Q: What does r2SCAN give for CCo$_{3}$W$_{3}$ in No. 227?
A: The shortest W–C bond length is 2.12 Å and the distance between nearest cobalt atoms is 2.37 Å.

Task: estimate the r²SCAN+rVV10 result for C$_{3}$H$_{5}$N$_{5}$O$_{6}$ in No. 2.
Answer: shortest H–O bond length 1.00 Å, shortest H–N bond length 1.03 Å, shortest C–H bond length 1.08 Å, shortest O–N bond length 1.24 Å, shortest C–N bond length 1.30 Å and shortest C–O bond length 1.33 Å

Q: What does r2SCAN give for Co$_{2}$La$_{5}$Pt in No. 140?
A: The distance between nearest cobalt atoms is 2.81 Å, the shortest La–Co bond length is 2.89 Å and the shortest La–Pt bond length is 3.25 Å.

Q: What does r²SCAN+U+rVV10 give for Tl5CoCl8 in I-4m2?
A: The shortest Co–Cl bond length is 2.18 Å and the shortest Tl–Cl bond length is 2.96 Å.

Q: What does r²SCAN+rVV10 give for La4NiCl5 in Immm?
A: The shortest La–Ni bond length is 2.67 Å and the shortest La–Cl bond length is 2.91 Å.

Task: estimate the r2SCAN result for W3Ga in Pm-3n.
Answer: distance between nearest tungsten atoms 2.48 Å and shortest W–Ga bond length 2.78 Å

Q: What does r2SCAN give for LaAlO$_{3}$ (LAO) in No. 63?
A: The shortest Al–O bond length is 1.73 Å and the shortest La–O bond length is 2.37 Å.

Q: What does r2SCAN give for Ac$_{2}$F$_{8}$Hg in No. 12?
A: The shortest Hg–F bond length is 2.17 Å and the shortest Ac–F bond length is 2.47 Å.